Computed values

hydroxylated α-Al2O3 (0001) facet with bridge-bonded OH at a surface concentration of 15.3/nm², In atom (bonded to 3 Cl, and to 2 O of the surface) of intact adsorbed InCl3, surface coverage 0.73 nm⁻²
functional: HSE06 ΔSCF on r2SCAN+rVV10 geometries
remark: not checked against measurements
XPS chemical shift of In 3d5/2 vs. In bonded to 3 Cl in InCl3(g): -3.96 eV

CH(SiI3)CHCHCHCH ring adsorbed on the silicon-terminated (210) face of TiSi (axes ordered b < c < a)
functional: r2SCAN+rVV10//rev-vdW-DF2
remark: the same calculation in rev-vdW-DF2 missed its lab check on binding energies
adsorption free energy in the harmonic approximation at 200 °C and 10 Pa: -0.62 eV
adsorption free energy in the harmonic approximation at 300 °C and 10 Pa: -0.34 eV
adsorption free energy in the harmonic approximation at 400 °C and 10 Pa: -0.05 eV

Ca-Si co-doped wurtzite AlN with 8.33% Ca and 8.33% Si on the cation sites, (0001) growth plane, -3% biaxial strain, disorder represented by a single quasi-random Al40Ca4Si4N48 supercell
functional: DFT (r2SCAN)
remark: not checked against measurements
a-axis length: 3.050 angstrom
lattice parameter c: 5.136 angstrom

InGaZnO4 (amorphous, low density, 5.53 g/cm³), Ga atom (bonded to 4 O; 3.91 Å from the defect) at interstitial H (charge +1; as a hydroxyl; nearest metals In at 2.6 Å, In at 2.6 Å, Ga at 2.8 Å, Zn at 3.1 Å and In at 3.1 Å)
functional: HSE06 on r2SCAN geometries
remark: such values missed their lab check; a learned potential made the glass; includes a lasting rearrangement of the glass
⁷¹Ga C_Q: -15.0 MHz

gaseous triisobutylaluminium (Al(iBu)3), Al atom (bonded to 3 C), free molecule
functional: PBEsol ΔSCF on r2SCAN+rVV10 geometries
remark: its lab check passed, but lacked some of these elements
XPS chemical shift of Al 2p3/2 vs. Al bonded to 3 Cl in AlCl3(g): -3.76 eV

OH-terminated disordered RuO2 layer on Ru(0001) at 3.8 OH/nm², modelling native ruthenium oxide, reaction O-H* + Ru(tmm)(CO)3 → O-Ru(CO)3(tmm·H)* (Ru(tmm)(CO)3 = tricarbonyl(trimethylenemethane)ruthenium) at a full inhibitor layer of aniline (bound by aniline + OH* → C6H6N* + H2O; 3.8 per nm²), less one molecule per cell,, lateral cell area: 1.57 nm²
functional: r2SCAN+rVV10
remark: one patch of a glass that a learned potential made
transition-state H–C distance (reacting atoms): 1.35 angstrom
transition-state Ru–O distance (reacting atoms): 2.14 angstrom
transition-state O–H distance (reacting atoms): 1.22 angstrom
transition-state Ru–C distance (reacting atoms): 3.29 angstrom

Sn-doped antipolar orthorhombic Pbca HfO2 with 3.12% of the cation sites occupied by Sn, zero stress, one Hf31SnO64 special quasirandom structure (SQS)
functional: DFT-PBEsol
remark: not checked against measurements
shortest pseudocubic lattice parameter: 4.992 angstrom
length of the middle pseudocubic axis: 5.047 angstrom
longest cell edge in the pseudocubic setting: 5.218 angstrom

clean Ru(0001) surface, reaction [C5H7O2]* + CoCp(CO)2 → [C5H7O2]Co(C5H5)(CO)* + CO (CoCp(CO)2 = dicarbonyl(cyclopentadienyl)cobalt) at a full inhibitor layer of acetylacetone (enol) (bound by Hacac → C5H7O2* + ½ H2; 2.5 per nm²), 1.57 nm² periodic slab, gas held at 10 Pa
functional: transition-state theory on r2SCAN+rVV10
remark: not checked against measurements; no saddle was found; the products lie above the transition state; with estimated vibrations
log10 of the net rate per site in s⁻¹ at 150 °C, ignoring competing reactions: -20.7
log10 of the net rate per site in s⁻¹ at 250 °C, ignoring competing reactions: -17.0
log10 of the net rate per site in s⁻¹ at 350 °C, ignoring competing reactions: -14.4

S substituting for Mo at the coincidence interface of tetragonal MoSi2(110) with two sheets of graphene, most stable site, one solute atom per 0.71 nm², matched at 4:13 surface cells, rotated by 13.9°, graphene strained by 2.1% and 1.8%
functional: r2SCAN+rVV10
remark: an idealized interface, with no sites tried inside the graphene
distance from the S solute to the nearest Si atom: 2.13 angstrom
distance from the S solute to the nearest Mo atom: 2.52 angstrom
distance from the S solute to the nearest C atom: 2.66 angstrom
S solute charge from Bader analysis: -1.40 e
V_Vor(S solute): 18.2 Å^3

the gas-phase reaction S(OEt)2 → SH(OEt) + MeCHO
functional: ωB97M-V//PBE0-D3(BJ)
remark: not checked against measurements
ΔH‡_298K for a single step: 228.3 kJ mol⁻¹
Gibbs free energy of activation at 298 K and 1 bar (one step): 230 kJ mol⁻¹
Gibbs free energy of activation at 500 K and 1 bar (one step): 230 kJ mol⁻¹
Gibbs free energy of activation at 700 K and 1 bar (one step): 230 kJ mol⁻¹

near-interfacial V_O defect containing 2 added H atoms, a-Al2O3 on a-In3GaZn2O8, 0.4 Å into the a-Al2O3 from interface 1
functional: DFT (r2SCAN)
remark: one site in one model; a lower structure may be missing; not checked against measurements
EB (positive = exothermic binding) from 2 atomic H, same charge +2 on both sides of the reaction: 4.37 eV

W-for-Se substitution in a suspended 2H Janus WSSe monolayer
functional: hybrid DFT (HSE06)
remark: such sites, shapes and spins missed their lab check
total spin moment, charge state +2: 0.0 μ_B
total spin moment, charge state +1: 1 μ_B
total spin moment, charge state 0: 2 μ_B
total spin moment, charge state -1: 3 μ_B